DFT results

An ordered monolayer of the phosphonic acid C6H7O3P (R-PO(OH)2 → RPO3H* + ½ H2, R = phenyl) on bare Al(111) (3.63 molecules per nm², 1 per cell) was studied in optB88-vdW on rev-vdW-DF2 geometries (remark: not checked against measurements; noisy by about 0.05 eV), where its work function of the uncoated surface equals 4.23 eV.

An ordered monolayer of the alkyne C12H5F17 (R-C≡CH → RCC* + ½ H2, R = 1H,1H,2H,2H-perfluorodecyl) on bare Ni(111) (2.75 molecules per nm², 1 per cell) was studied in optB88-vdW on rev-vdW-DF2 geometries (remark: not checked against measurements; noisy by about 0.05 eV), where its work function of the uncoated surface equals 5.38 eV.

Within optB88-vdW on rev-vdW-DF2 geometries, an ordered monolayer of the carboxylic acid C8H8O2 (R-COOH → RCOO* + ½ H2, R = benzyl) on unmodified copper (111) (2-molecule cell, 5.21 molecules/nm²) (remark: not checked against measurements; noisy by about 0.05 eV) is found to have a work function of the uncoated surface of 5.09 eV.

An ordered monolayer of the alkyne C12H5F17 (R-C≡CH → RCC* + ½ H2, R = 1H,1H,2H,2H-perfluorodecyl) on unmodified tantalum (110) (1-molecule cell, 2.61 molecules/nm²) was studied in optB88-vdW on rev-vdW-DF2 geometries (remark: not checked against measurements; noisy by about 0.05 eV), where its work function of the uncoated surface equals 4.99 eV.

Within r2SCAN+rVV10 on rev-vdW-DF2 geometries, an ordered monolayer of the amine C6H7N (R-NH2 → RNH2*, R = phenyl) on pristine RuO2(110) (1-molecule cell, 2.55 molecules/nm²) (remark: not checked against measurements; r2SCAN+rVV10's magnetism here may be an artefact) is found to have a work function of the uncoated surface of 5.61 eV.